Simulation summary

## cubic LuS(100)/hexagonal Mo2GaC(0001)
r2SCAN+rVV10 results
W_sep: 2.57 J/m²
d_min (film–substrate): 2.88 Å
work function difference (LuS minus Mo2GaC): -2.09 eV

## In(101)/La-ended La2SiO5(010) (X1 oxyorthosilicate type)
r2SCAN+rVV10 results
remark: this method failed a lab check: a work of adhesion's change between two substrates
W_sep: 0.67 J/m²
effective work of adhesion min(W_sep, 2γ_metal): 0.67 J/m²
wetting angle θ: 73 °